First-principles data

At the r2SCAN+rVV10 level, HCl-exposed hydroxylated m-HfO2(001) (starting surface 7.6 bridging OH/nm², HCl uptake 5.7 per nm²) (A = 1.05 nm² per surface cell) (remark: a rebuilt layer, which a real surface needn't reach) shows a mean Bader charge (added H bonded to 1 O) of 0.63 e and a mean H-O bond length (added H bonded to 1 O) of 0.975 Å.